[r²SCAN] a-In–Ga–Zn–O with cation ratio In:Ga:Zn = 3:2:1, Ga atom (bonded to 5 O at 1.86 to 2.09 Å), defect-free, quenched sample 1 (remark: such values missed their lab check; a learned potential made the glass): quadrupole coupling C_Q of ⁷¹Ga = -11.6 MHz, field-gradient asymmetry η = 0.22
[ωB97M-V/C-PCM//B3LYP-D4] aq. reaction producing ZrF4 + Zr(OH)3(NH2) from HF + Zr(OH)3(NHZrF3), undissociated molecules at 1 mol/L in pure water, no explicit solvent (remark: checked against only a few measurements): Gibbs energy of reaction at 25 °C = -80.8 kJ/mol
[transition-state theory on r2SCAN+rVV10] amorphous HfO2 with 6.7 OH per nm², reaction HfCl4 → HfCl3* + Cl* at a full inhibitor layer of aniline (bound by aniline + OH* → C6H6N* + H2O; 4.2 per nm²), 1.19 nm² cell, gas at 10 Pa (remark: not checked against measurements; an unconfirmed saddle; one patch of a glass that a learned potential made; other bonds change too; with estimated vibrations): log10 of the prefactor of the reaction from the adsorbed state in s⁻¹ (250 °C) = 13.5, log10 of the rate constant of the reaction from the adsorbed state in s⁻¹ (250 °C) = -6.5
[harmonic transition-state theory on RPBE//rev-vdW-DF2] *Mo(CH2CHCH2) + *O → *Mo(CH2CHCH) + *OH on Mo(110): log10 of the forward rate constant in s⁻¹ (200 °C, per site at unit coverages) = 0.3, log10 of the forward rate constant in s⁻¹ (300 °C, per site at unit coverages) = 2.6, log10 of the forward rate constant in s⁻¹ (400 °C, per site at unit coverages) = 4.1, log10 of the backward rate constant in s⁻¹ (300 °C, per site at unit coverages) = 9.9
[rev-vdW-DF2] Si2Ta(10-12) slab (P6_422), outer planes as cut: Si2/Si/TaSi/Ta at depths of 0.0/0.5/0.9/1.3 Å (remark: not checked against measurements): work function = 4.93 eV [observed: Si2Ta (P6222): work function = 4.71 eV (298 K)]
[DD-r2SCAN] β-Ga2O3, Bi incorporated on the Ga sublattice (Bi_Ga), in its lowest form at each charge (remark: not checked against measurements): transition level above valence band (+1/0) = 2.86 eV, pressure coefficient of the transition level's height above the valence band (+1/0) = 21 meV/GPa, pressure coefficient of the transition level's depth below the conduction band (+1/0) = 23 meV/GPa
[r²SCAN] amorphous In-Ga-Zn oxide (In:Ga:Zn = 4:2:3), Zn atom (bonded to 4 O; 3.55 Å from the defect) at an O vacancy holding two H (charge 0; as two H on metals; the missing O was bonded to 2 In and 2 Ga; nearest metals Ga at 1.7 Å, Ga at 2.2 Å, In at 2.4 Å, In at 2.4 Å and Zn at 3.6 Å) (remark: not checked against measurements; a learned potential made the glass; with the core hole its sign may differ): initial-state Zn 1s binding-energy shift (relative to its element's mean in the defect-free film) = 0.01 eV, initial-state Zn 1s binding-energy shift (relative to the same atom without the defect) = 0.06 eV
[r²SCAN] amorphous In-Zn oxide (In:Zn = 1:2), O atom (bonded to 1 In and 3 Zn; 3.94 Å from the defect) at an O vacancy (charge +2; the missing O was bonded to 3 In and 2 Zn; nearest metals Zn at 2.2 Å, In at 2.4 Å, In at 2.4 Å, Zn at 2.4 Å and In at 2.6 Å) (remark: not checked against measurements; a learned potential made the glass; without the cell's charged background, about 0.2 eV higher per unit of positive charge; with the core hole its sign may differ): initial-state O 1s binding-energy shift (relative to its element's mean in the defect-free film) = 0.37 eV, initial-state O 1s binding-energy shift (relative to the same atom without the defect) = 0.18 eV
[r²SCAN] a-In–Ga–Zn–O with cation ratio In:Ga:Zn = 10:1:1, O atom (bonded to 2 In and 2 Zn; 3.14 Å from the defect) at an O vacancy holding two H (charge 0; as two H on metals; the missing O was bonded to 2 In, 1 Ga and 1 Zn; nearest metals Ga at 2.2 Å, Zn at 2.2 Å, In at 2.2 Å, In at 2.3 Å and In at 3.6 Å) (remark: not checked against measurements; a learned potential made the glass; with the core hole its sign may differ): initial-state O 1s binding-energy shift (relative to its element's mean in the defect-free film) = -0.58 eV, initial-state O 1s binding-energy shift (relative to the same atom without the defect) = -0.04 eV
[scalar-relativistic ωB97M-V] single gas-phase pair of neutral Cd and Re atoms, lowest electronic state found, head-on collision, by centre-of-mass energy (remark: not checked against measurements; lacks spin-orbit coupling, which matters here): distance of closest approach (at 1 eV) = 2.421 Å, distance of closest approach (at 3 eV) = 2.154 Å, distance of closest approach (at 10 eV) = 1.834 Å, distance of closest approach (at 30 eV) = 1.540 Å, distance of closest approach (at 100 eV) = 1.228 Å
[ωB97X-D3(BJ)] gaseous AlH2(iBu)⁺, doublet, cation of: dihydrido(isobutyl)aluminium: Hirshfeld charge on the Al atom = 0.61 e, Hirshfeld charge on each lone H on the central Al = -0.10 e, Hirshfeld charge on the isobutyl ligand = 0.59 e, Hirshfeld spin population on the Al atom = 0.15, Hirshfeld spin population on each lone H on the central Al = 0.03, Hirshfeld spin population on the isobutyl ligand = 0.78
[ωB97M-V//ωB97X-D3(BJ)] GeFCl2⁺ + Cl dissociation pathway of isolated GeFCl3⁺ (remark: not checked against measurements): dissociation energy at 0 K = 1.06 eV